DFT results

2H-tantalum(IV) selenide by r²SCAN+rVV10 -> E_form -0.94 eV atom⁻¹
aurostibite (gold diantimonide) by DFT (r2SCAN) -> E_form -0.06 eV atom⁻¹ [experiment: formation enthalpy = -19.5 kJ/mol (298 K)]
ordered Mg₀.₀₆₂₅Cd₀.₆₈₇₅Zn₀.₂₅S (I4̄2m) by r²SCANh -> E_form -0.93 eV atom⁻¹
mcbirneyite (copper(II) orthovanadate) by r²SCAN+U -> E_form -1.64 eV atom⁻¹